{"compound": "Al", "system": "(111) surface, film thickness 7.0 Å", "method": "DFT-PBEsol", "vacuum work function [eV]": 3.93, "experimental value": "work function = 4.26 eV (fcc, (111) face, photoelectric)"}